First-principles data

Compound; Symmetry; System; Functional; Remark; Work function [eV]
monoclinic HfSnS2Se2; Pm; 2D sheet, 2 layers; optB88-vdW; doubtful; 6.0
PdSbTe; P213; (001) surface, 10.0 Å film; DFT-r2SCAN; -; 4.6
RuOCl2; -; Fe incorporated on the Ru sublattice in a sheet, under -1% of biaxial strain in its plane, 25% Fe; DFT-PBE; doubtful: the k-mesh, or the interpolation on it, may be too coarse; 6.2
ScBC; P63/mmc; (11-20) surface, 7.3 Å film; DFT-r2SCAN; -; 3.4